Calculated properties

- gaseous SeI, name: selenium monoiodide: binary-encounter-Bethe (BEB) theory on G0W0 levels//ωB97X-D3(BJ) (remark: this method missed its lab check) peak total electron-impact ionization cross section 10.2 Å²
- HfO2 in Pca21, Al on Hf's site, net spin 1 μB at charge 0 and 0 μB at charge -1: hybrid DFT (HSE06) (remark: the same atoms are lower as another defect; such values missed their lab check) effective phonon energy (charge 0, along the 0/-1 configuration coordinate) 27 meV, relaxation energy (charge -1, from the geometry of charge 0) 1.50 eV, Huang Rhys factor (charge -1, from the geometry of charge 0) 42, effective phonon energy (charge -1, along the 0/-1 configuration coordinate) 31 meV, emission width at 0 K (electron capture at charge 0) 0.57 eV
- protonolysis reaction TaCl2F3(g) + HCl(g) → TaCl3F2(g) + HF(g): ωB97X-D3(BJ) reaction entropy at 298 K and 1 bar -12.5 J/(mol K), zero-point contribution to the reaction enthalpy 4.1 kJ/mol
- beta-Ga2O3, P_O, 3-fold Ga-coordinated O site, mean distance 1.91 Å, total magnetic moment 1 μB for q = 0 and 0 μB for q = -1: DD-r2SCAN (remark: one charge is never the lowest (negative U); the host also self-traps holes; from an extrapolated curve; such barriers missed their lab check, and real ones can be far lower) classical capture barrier from the configuration-coordinate curves (hole capture at charge -1) 1.83 eV
- amorphous mixed oxide of indium, gallium and zinc in the atomic proportions 1:3:6, O atom (bonded to 1 Ga and 3 Zn; 3.27 Å from the defect) at interstitial H (charge -1; as H on metal; nearest metals Zn at 1.6 Å, Zn at 1.7 Å, Zn at 2.9 Å, Zn at 3.1 Å and Zn at 3.2 Å): DFT (r2SCAN) (remark: not checked against measurements; a learned potential made the glass; usually not the lowest form at this charge; includes a lasting rearrangement of the glass; without the cell's charged background, about 0.2 eV higher per unit of positive charge; with the core hole its sign may differ) initial-state O 1s binding-energy shift (relative to its element's mean in the defect-free film) 0.36 eV, initial-state O 1s binding-energy shift (relative to the same atom without the defect) 0.08 eV
- amorphous mixed oxide of indium, gallium and zinc in the atomic proportions 1:3:2, O atom (bonded to 1 In, 2 Ga and 1 Zn; 2.69 Å from the defect) at an O vacancy holding two H (charge +2; as one H on metal and a hydroxyl; the missing O was bonded to 1 Ga and 3 Zn; nearest metals Zn at 1.8 Å, Zn at 1.9 Å, Ga at 2.2 Å, Zn at 2.9 Å and Ga at 3.3 Å): HSE06 on r2SCAN geometries (remark: such values missed their lab check; a learned potential made the glass; the sign means little, as η is near 1) quadrupole coupling C_Q of ¹⁷O -2.57 MHz
- tetragonal (P42/nmc) Hf0.5Zr0.5O2 with Sc on 6.25% of the cation sites and Cl on 3.12% of the anion sites, stress-free, one quasi-random Hf15Zr15Sc2O62Cl2 cell: DFT (r2SCAN) (remark: not checked against measurements; the tetragonal cell is distorted, and is tetragonal only on average) shortest edge of the pseudocubic cell 5.123 Å, middle edge of the pseudocubic cell 5.137 Å, longest edge of the pseudocubic cell 5.268 Å
- H2 on Me-amd-precovered Ru(0001) (3.1 Me-amd/nm²), 1.59 nm² cell, Me-amd: N,N'-dimethylacetamidinate: r2SCAN+rVV10//rev-vdW-DF2 (remark: the same calculation in rev-vdW-DF2 missed its lab check on clean surfaces; an adsorbed state may be short-lived; it may split as it lands; the clean surface's cell may differ in width) change in adsorption energy from the clean surface (positive if weaker) 0.19 eV
- cubic InP in F-43m, (H_i–Mg_In) defect complex, charge 0, atom: P with 1 H at 1.41 Å and 3 In at 2.58 Å, 1.4 Å from the defect: HSE06 ΔSCF on r2SCAN geometries (remark: such values missed their lab check, which had only other elements; one k-point can split like atoms by about 0.3 eV) core-level P 2p binding-energy shift (relative to the perfect crystal) 0.81 eV
- the reactant complex of the gas-phase abstraction Rh(Me-amd)(CO)2 + Cl → Rh(CH3NC(CH2)NCH3)(CO)2 + HCl, doublet; Me-amd: N,N'-dimethylacetamidinate: ωB97M-V//ωB97X-D3(BJ) (remark: not checked against measurements) enthalpy at 298 K relative to the separated reactants -185.2 kJ/mol
- amorphous mixed oxide of indium, gallium and zinc in the atomic proportions 10:1:1, 6 Ga atoms, defect-free quenched configuration #7: DFT (r2SCAN) (remark: such values missed their lab check; a learned potential made the glass) mean size of the quadrupole coupling C_Q of ⁷¹Ga (over all) 14.6 MHz, mean size of the quadrupole coupling C_Q of ⁷¹Ga (over the 4 bonded to 4 O) 13.1 MHz
- baddeleyite (O2Zr), (N_O–Cl_O) defect complex, charge +1, spin 1/2, on the O site with 3 Zr at a mean 2.09 Å and the O site with 3 Zr at a mean 2.09 Å, about C1 symmetry, nucleus: Zr with 5 O at 2.04 to 2.24 Å, 1 N at 2.16 Å and 1 Cl at 2.63 Å, 2.16 Å from the atom with the most spin: r2SCAN on HSE06 geometries (remark: this charge is never the stable one; the sign means little, as η is near 1) quadrupole coupling eQVzz/h of ⁹¹Zr -36.3 MHz
- Al3V in I4/mmm, D0₂₂, ideal tension in [001], relaxed transverse and shear stresses: DFT (PBEsol) (remark: past the first instability in r2SCAN) true tensile stress (at 17.5% tensile strain) 28.5 GPa, true tensile stress (at 20% tensile strain) 29.9 GPa, true tensile stress (at 22.5% tensile strain) 30.7 GPa, true tensile stress (at 25% tensile strain) 31.0 GPa, true tensile stress (at 27.5% tensile strain) 30.9 GPa, true tensile stress (at 30% tensile strain) 30.4 GPa
- H-passivated Si(110) (initially one H per top-layer Si) with HF added at a coverage of 3.2 nm⁻², recoil ejection of H from the surface, momentum imparted along the outward normal to H lying 0.03 Å below the uppermost atom and held to the surface by 1 H-Si bond, 1.25 nm² surface cell at 0 K: HSE06 on r2SCAN geometries (remark: the same calculation in r2SCAN missed its lab check on differences between elements' cohesive energies) frozen-atom removal energy (to take neutral H far away with every atom frozen) 3.84 eV
- MgO in Fm-3m, Ga on Mg's site next to Li on Mg's site, charge -1, spin 1/2, about C2v symmetry, nucleus: Ga with 4 O at 2.03 to 2.19 Å, part of the defect and with the most spin: hybrid DFT (HSE06) (remark: this charge is never the stable one) quadrupole coupling eQVzz/h of ⁶⁹Ga 9.35 MHz, field-gradient asymmetry η 0.02, net spin on the atom (in its Voronoi cell) 0.398 electrons, net s spin on the atom (in its PAW sphere) 0.372 electrons, net p spin on the atom (in its PAW sphere) 0.028 electrons, net d spin on the atom (in its PAW sphere) -0.003 electrons
- single Fe adatom on bare α-quartz SiO2(0001), closed by siloxane bridges: transition-state theory on PBEsol (remark: the same calculation in r2SCAN+rVV10 missed its lab check on barriers; the prefactor is assumed, and may be tenfold off) rate per path of hopping in the easiest direction (25 °C) 8.3e+10 s⁻¹, rate per path of hopping in the easiest direction (100 °C) 2.5e+11 s⁻¹